Simulation summary

According to rev-vdW-DF2+SOC, CuPt2Ir in No. 47 has an electronic DOS in a window of about ±0.2 eV centered on the Fermi energy of 1.046 states/eV per atom.